First-principles data

| crystal | case | functional | remark | result |
|---|---|---|---|---|
| (101) surface of α-cristobalite SiO2 with 4.9 Q³ silanols/nm² | band of the bend of OH bonded to Hf and Si (one mode per cell) at the reacting site after the step Ge-O-H* + HfCl4 → Ge-O-HfCl3* + HCl (earlier: GeCl4 binds at O-H and loses Cl as HCl, then H2O replaces the grafted group's Cl with OH, releasing HCl (three times)), lateral cell size 1.6 nm² | r²SCAN+rVV10 | such values missed their lab check in r2SCAN+rVV10; the product may have lower forms | harmonic normal-mode frequency 1227 1/cm; harmonic frequency with H replaced by D 926 1/cm |
| aminated monoclinic HfO2(001), with 3.8 bridging NH2 and 3.8 bridging OH per nm² | band of the antisymmetric N-H stretch of weakly hydrogen-bonded NH2 bonded to two Hf (one mode per cell) at the reacting site after the step N-H* + MoO2Cl2 → N-MoO2Cl* + HCl, 1.1 nm² cell | DFT (PBEsol) | such values missed their lab check in r2SCAN+rVV10; the product may have lower forms | harmonic normal-mode frequency 3438 1/cm |
| otherwise H-saturated Si(110) surface | band of the scissor of SiH2 bonded to Ge and Si (one mode per cell) at the reacting site after the step Si2H6(g) → Si2H5* + H* (at two bonded surface atoms (bare Si and bare Ge)), lateral cell size 1.3 nm² | DFT (PBEsol) | the product may have lower forms | harmonic normal-mode frequency 858 1/cm |
| β-Si3N4(0001) with 6.0 NH2 and 6.0 NH per nm² | band of the scissor of NH2 bonded to Si (3 modes per cell) at the reacting site before the step N-H* + RuCp2 → N-Ru(C5H5)* + CpH, 1.5 nm² cell | HSE06-D3(BJ) | such values missed their lab check in r2SCAN+rVV10 | intensity-weighted band centre (harmonic) 1537 1/cm |
| pristine W(110) slab | band of the C-O stretch of CO bonded to Mo (the 3rd highest in wavenumber of 3 such; one mode per cell) at the reacting site after the step Mo(CO)6 → Mo(CO)5* + CO*, lateral cell size 1.1 nm² | DFT (PBEsol) | such values missed their lab check in r2SCAN+rVV10; the product may have lower forms | harmonic normal-mode frequency 1971 1/cm |
| O/Ru(0001) at θ = 1/4 ML, hcp hollow sites, (2×2) | band of the skeletal bend at N bonded to two C, Ru and Ti (the lower in wavenumber of 2 such; one mode per cell) at the reacting site after the step Ti(NMe2)4 → Ti(NMe2)3* + NMe2*, lateral cell size 1.0 nm² | r²SCAN+rVV10 | such values missed their lab check in r2SCAN+rVV10; the product may have lower forms | harmonic normal-mode frequency 462 1/cm |
| pristine Ir(111) slab | band of the skeletal bend at N bonded to two C and two Ir (mixed with the rock of CH3 bonded to N; the highest in wavenumber of 3 such; one mode per cell) at the reacting site before the step SiMe3* → SiMe2* + Me* (earlier: SiMe3(NMe2) dissociates at its bond to NMe2), lateral cell size 1.0 nm² | DFT (PBEsol) | such values missed their lab check in r2SCAN+rVV10 | harmonic normal-mode frequency 513 1/cm |
| pristine amorphous InGaZnO4 | band of the antisymmetric C-H stretch of CH3 bonded to Ga (2 modes per cell) at the reacting site before the step AlMe2* → AlMe* + Me* (earlier: AlMe3 monomer dissociates at its bond to Me), lateral cell size 1.2 nm² | r²SCAN+rVV10 | such values missed their lab check in r2SCAN+rVV10; one small patch, and a learned potential made the glass | intensity-weighted band centre (harmonic) 3121 1/cm; band position with Morse anharmonic correction 2993 1/cm; harmonic frequency with H replaced by D 2309 1/cm |